At the r2SCAN+rVV10 level, MoN(101̄0) with a W(110) overlayer shows a work of interfacial separation per unit area of 4.14 J/m², an adhesion work (no more than twice the surface energy of the metal) of 4.14 J/m², a contact angle of 86.6 degrees and an interfacial separation of 1.58 Å.
According to a dielectric-dependent hybrid + SOC, the junction between PbTi0.5Sn0.5O3 and KNbO3, coherently strained to (001)-oriented PbTi0.5Sn0.5O3 (remark: this method failed a lab check: barrier for electrons) has a conduction band offset ΔEc (positive if lower in PbTi0.5Sn0.5O3) of -1.06 eV.
According to r2SCAN+rVV10, orthorhombic PtSi(011) grown on hexagonal CdS(101̄0) has a minimum distance across the interface d_min of 2.20 Å and an interfacial dipole of 0.676 eV.
At the r2SCAN meta-GGA level, YZr4N4 in I4/m shows a MCIA on diamond(001) (strain ≤ 2%) of 57 Å² and an in-plane strain ε at the optimal simple epitaxial match with diamond(001) of 10.1 %.
At the r2SCAN+rVV10 level, cubic Dy₂O₃(110) grown on tetragonal HfO₂(100) shows an interface separation energy of 3.25 J/m², a minimum distance across the interface d_min of 2.08 Å and an interfacial dipole of -1.21 eV.
According to r2SCAN+rVV10 with HSE06 band edges, the cubic LuMg(100)/cubic BaO(100) interface (remark: this method failed a lab check: a barrier's change between two metals on one substrate) has a Schottky barrier height for electrons of 0.0276 eV and a Schottky barrier height for holes of 3.20 eV.
At the r2SCAN+rVV10 level, Pm-3m LaMg(100) on P4/nmm NdOCl(001) shows a minimum distance across the interface d_min of 3.09 Å and an interfacial dipole of -0.639 eV.
According to r2SCAN+rVV10, cubic MgSc₂S₄(110) grown on orthorhombic Ca₂Ge(011) has an interface separation energy of 1.14 J/m², a minimum distance across the interface d_min of 2.57 Å and an interfacial dipole of 1.62 eV.
According to r2SCAN+rVV10, SnO₂(100) with a Sb(0001) overlayer has an interfacial separation of 2.33 Å.
According to r2SCAN+rVV10, rhombohedral Tl₂O(0001) grown on rhombohedral Al₂O₃(0001) has an interface separation energy of 0.587 J/m², a minimum distance across the interface d_min of 2.75 Å and an interfacial dipole of -0.344 eV.
At the r2SCAN+rVV10 with HSE06 band edges level, CH on PtTeSe (remark: this method failed a lab check: barrier for holes) shows a valence band offset ΔEv (positive if lower in CH) of -0.189 eV.
According to r2SCAN+rVV10 with HSE06 band edges, the W(110) (Pm3̄n)/tetragonal CdZnTe₂(112) [zincblende (110)] interface (remark: this method failed a lab check: a barrier's change between two metals on one substrate) has a Schottky barrier height for electrons of 0.692 eV and a Schottky barrier height for holes of 0.837 eV.
At the r2SCAN+rVV10 level, cubic LaZn(110) grown on cubic CuI(110) (remark: this method failed a lab check: work of separation) shows an interface separation energy of 1.38 J/m².
According to r2SCAN+rVV10, orthorhombic Hg₂CuTe₃ in #44 has a net spin moment of 0.00 μB/atom.
At the r2SCAN+rVV10 with HSE06 band edges level, the cubic Co(110)/cubic Rb₂SnCl₆(110) interface, lattice match 3 (remark: this method failed a lab check: a barrier's change between two metals on one substrate) shows a Schottky barrier height for electrons of 0.0177 eV and a Schottky barrier height for holes of 3.76 eV.
According to r2SCAN+rVV10, rhombohedral Pt₂Te₃(0001) grown on cubic Cu(111) has an interface separation energy of 1.37 J/m², a minimum distance across the interface d_min of 2.50 Å and a contact potential difference of -0.357 eV.